AgGaSeTe (No. 24) by PBEsol → lowest optical phonon frequency at Γ (imaginary shown as negative) 22.84 cm-1, lattice thermal conductivity (κxx + κyy + κzz)/3 at 300 K 1.225 W/m·K, direction-averaged lattice contribution to the thermal conductivity at 300 K with every element isotopically pure 1.231 W/m·K
MgBi2 (No. 98) by PBEsol → lowest optical phonon frequency at Γ (imaginary shown as negative) 14.52 cm-1
Sn4Ge7Si (No. 156), (0001)-plane biaxial strain: -3% by r2SCAN → lowest optical phonon frequency at Γ (imaginary shown as negative) 26.31 cm-1
VGa (No. 63), biaxially strained by +1.5% in the (001) plane, cell otherwise fixed by r2SCAN → lowest optical phonon frequency at Γ (imaginary shown as negative) -44.67 cm-1
Ba2AgMg (Amm2) by PBEsol → lowest optical phonon frequency at Γ (imaginary shown as negative) 51.62 cm-1
ordered Mg0.8Cd0.2S (No. 119) by PET-OMAD-S (machine-learned potential) → lowest optical phonon frequency at Γ (imaginary shown as negative) 51.99 cm-1, lattice thermal conductivity (κxx + κyy + κzz)/3 at 300 K 8.847 W/m·K, in-plane (⊥ c) lattice thermal conductivity at 300 K 11.01 W/m·K, direction-averaged lattice contribution to the thermal conductivity at 300 K with every element isotopically pure 9.092 W/m·K
hcp Cd (P63/mmc), -2.25% uniaxial strain along [11-20] by MACE-MPA-0 (machine-learned potential) → lowest optical phonon frequency at Γ (imaginary shown as negative) 28.87 cm-1
BaZnSi (No. 194) by HISS → lowest optical phonon frequency at Γ (imaginary shown as negative) 68.46 cm-1
Li2WOF5 (Cm) by PBEsol → lowest optical phonon frequency at Γ (imaginary shown as negative) 163.3 cm-1
Mo2S2SeTe (No. 8), (100)-plane biaxial strain: -2% by PET-OMAD-S+D3(BJ) (machine-learned potential) → lowest optical phonon frequency at Γ (imaginary shown as negative) 123.0 cm-1
ordered Zr0.5Ti0.5Br4 (No. 3), cell parameters taken from HfZrBr8 by r2SCAN+D3(BJ) → lowest optical phonon frequency at Γ (imaginary shown as negative) 27.12 cm-1
ZnO (No. 156), (0001)-plane biaxial strain: +1.2% by Tersoff (force field) → lowest optical phonon frequency at Γ (imaginary shown as negative) 87.00 cm-1
CsRb2LaI6 (No. 146) by r2SCAN → lowest optical phonon frequency at Γ (imaginary shown as negative) 22.17 cm-1, orientationally averaged electronic relative permittivity εr,∞ 2.801, directionally averaged long-wavelength refractive index 1.673, birefringence (ne − no) 0.000
Sc2Ga3N5 (Imm2) by PET-MAD-S 1.6 (machine-learned potential) → lowest optical phonon frequency at Γ (imaginary shown as negative) 117.2 cm-1
VRe2 (No. 139) by PBEsol → lowest optical phonon frequency at Γ (imaginary shown as negative) 150.0 cm-1
Ni3In (No. 221), [001] axis strained uniaxially by -1.2% by PBEsol → lowest optical phonon frequency at Γ (imaginary shown as negative) 132.6 cm-1
Sc5Y3N8 (P4mm) by r2SCAN → lowest optical phonon frequency at Γ (imaginary shown as negative) 59.89 cm-1
TiCu5 (No. 65), cell parameters taken from TiPt5 by EAM (force field) → lowest optical phonon frequency at Γ (imaginary shown as negative) 93.99 cm-1
Pd2InTi (No. 123) by HISS → lowest optical phonon frequency at Γ (imaginary shown as negative) 98.23 cm-1
WC-type RuB, (10-10)-plane biaxial strain: -2% by HSE06 → lowest optical phonon frequency at Γ (imaginary shown as negative) 575.4 cm-1
ordered Mg0.5Zn0.5Se (No. 122) by PET-OMAD-S (machine-learned potential) → lowest optical phonon frequency at Γ (imaginary shown as negative) 67.33 cm-1
Cu2O (Pn-3m), +3% shear strain between [110] and [001] by SOGGA → lowest optical phonon frequency at Γ (imaginary shown as negative) 61.26 cm-1
ordered W1.5Mo0.5Ru (No. 65) by PET-OMat-S (machine-learned potential) → lowest optical phonon frequency at Γ (imaginary shown as negative) -43.37 cm-1
MgCdGe2As4 (No. 82), [100] axis strained by +2%, remaining dimensions unchanged by PET-OMat-S (machine-learned potential) → lowest optical phonon frequency at Γ (imaginary shown as negative) 52.97 cm-1